{"compound": "low-density non-crystalline InGaZnO₄ (mass density 4.75 g/cm³)", "system": "O atom (bonded to 2 In and 2 Zn at 2.00 to 2.23 Å), melt-quench model no. 6, without defects", "method": "r²SCAN with semicore states", "remark": "such values missed their lab check; a learned potential made the glass", "C_Q(¹⁷O) [MHz]": -2.52}